First-principles data

Compound, Space group, Case, Functional, Remark, Result, expt.
Sr2Bi2O5, Pnma, "neutral O vacancy, O-rich", r²SCAN, -, formation energy 2.99 eV, -
ordered Cd0.8Zn0.2O, R3m, -, r2SCAN+rVV10, -, formation energy -1.25 eV per atom, -
(0001) Co6Nb3Ta4 surface, R-3m, -, r²SCAN, -, adsorption energy of whole H2O in r2SCAN -0.92 eV, -
nickeline (nickel arsenide), P63/mmc, -, r²SCAN, -, formation energy -0.29 eV per atom, "formation enthalpy -72 kJ/mol (hexagonal, 298 K)"
Ba3Sn5, Cmcm, (111) surface, GGA-PBEsol, -, surface energy 0.50 J/m², -
Ti3WC4, R-3m, (01-18) surface, r²SCAN, -, adsorption energy of H by r2SCAN -0.27 eV; adsorption energy of N by r2SCAN 0.09 eV; adsorption energy of H less that of N by r2SCAN -0.363 eV, -
Y5SiS4, I4/m, -, r2SCAN+rVV10, -, volume 21.8 Å³ per atom, -
AgCu, P4/nmm, temperature: 800, PET-MAD, -, "difference between the largest and the smallest expansion along the cell's axes, from 300 K to 800 K, in dynamics under a universal potential 7.7 10⁻⁶/K", -
Co2GdGe2, I4/mmm, -, r²SCAN, -, largest atomic moment 7.12 μB; magnetisation 0.00 T; size of the spin polarisation at Fermi level 0.00 %; lead of parallel spins over the best other order -25 meV per magnetic atom, -
ScKS2, R-3m, -, HSE06, -, calculated band gap 2.79 eV, -
Ag2SnTeS2, Imm2, (010) surface, r2SCAN+rVV10, -, surface energy 0.39 J/m², -
(10-11) InZn5Ba5 surface, P-6m2, -, r²SCAN, perhaps lowered by a distortion, surface energy 0.50 J/m², -
Mg2Pb2As3P, C2, -, r2SCAN+rVV10, -, magnetic moment 0.00 μB per atom, -
Nb7Ti, Im-3m, -, r²SCAN, -, formation energy 0.02 eV per atom, -
ZnLa2O4, P42/ncm, -, HSE06, -, calculated band gap 3.10 eV, -
melilite-type MgBa2Ge2O7, -, -, r²SCAN, -, volume 16.3 Å³ per atom, -